Calculated properties

According to DFT (PBE), a neutral Hᵢ center in L12 NbRu₃ (calculated in a cell of 32 atoms) has a density of electronic states g(E) within roughly 0.4 eV on either side of the Fermi level of 1.058 states/eV per atom. At the DFT (PBEsol) level, intermetallic YPtSn (F4̄3m) shows a volume of 23.6 Å3/atom.